Simulation summary

Zr5NbRh4 in P4/mmm was studied in DFT (r2SCAN), where its elastic stiffness constant C11 equals 196 GPa, its elastic stiffness constant C12 equals 177 GPa, its elastic stiffness constant C13 equals 121 GPa, its elastic stiffness constant C33 equals 230 GPa, its elastic stiffness constant C44 equals 43.2 GPa and its elastic stiffness constant C66 equals 50.5 GPa.
Within DFT (r2SCAN), RbLi6OsO6 in R-3m is found to have an average spin moment ms per Os site including the moments it induces of 3 μB.
Within DFT (r2SCAN), ScTiSnC in P63mc is found to have a reflection dip wavelength λ_dip of 400 nm and a reflectance at the dip minimum of 42 %.
Within DFT (r2SCAN), U2Pt2In in P4/mbm is found to have a resistivity–mean free path product along the worst axis of 27.8 ×10⁻¹⁶ Ω m².
Within DFT (r2SCAN), V6Mn5Ru in Immm is found to have a PDOS(EF) of vanadium 3d orbitals per eV per atom of V of 0.45, a PDOS(EF) of manganese 3d orbitals per eV per atom of Mn of 0.34 and a PDOS(EF) of ruthenium 4d orbitals per eV per atom of Ru of 0.26.
CaPtAu in Imma was studied in DFT (r2SCAN), where its bulk elastic modulus equals 121 GPa.
Within r2SCAN + SOC, Sr2VO3(PO4) in Cm is found to have a valence-band spin splitting Δv of 0.00 meV and a conduction band spin-splitting energy of 0.00 meV.
Ag5Al2F12 in C2/m was studied in hybrid DFT (HSE06), where its max abs(m) in Ag atomic spheres equals 0.57 μB.
VRh6Pt in P4/mmm was studied in DFT (r2SCAN), where its formation energy from the elements equals -0.2 eV per atom.
Within hybrid DFT (HSE06), Sr3LaBi3 in P213 is found to have a calculated bandgap energy of 1.1 eV.
Within DFT (r2SCAN), Gd5Sn3O in P63/mcm is found to have a DOS at the Fermi level of 0.32 per eV per atom.
LiTiSi2O6 in C2/c was studied in r2SCAN+U, where its electron effective mass equals 13.00 m0.
MgV2O2F6 in C2 was studied in r2SCAN+U shifted to the HSE06 gap, where its RI at 589 nm (along a) equals 1.57, its refractive index n for 589 nm light polarised normal to (001) equals 1.90 and its refractive index at 589 nm for light polarized along b equals 1.91.
petalite (LiAlSi4O10) was studied in DFT (r2SCAN), where its number of 3p electrons per aluminum atom in filled states equals 0.7, its Al 3p-band center vs. VBM (occupied states) equals -3.39 eV, its number of 3p electrons per silicon atom in filled states equals 0.9, its Si 3p-band center vs. VBM (occupied states) equals -4.42 eV, its number of 2p electrons per oxygen atom in filled states equals 5.2 and its O 2p-band center vs. VBM (occupied states) equals -2.54 eV.
Within DFT (r2SCAN), LaCoAl5 in P4/mmm is found to have an Im ε_inter at ħω = 3 eV of 20 and an Im ε_inter at ħω = 5 eV of 7.2.
Pd4AuSe in C2/c was studied in DFT (r2SCAN), where its mean Bader atomic volume of palladium equals 16.2 Å³, its mean Bader atomic volume of gold equals 18.4 Å³ and its mean Bader atomic volume of selenium equals 16.6 Å³.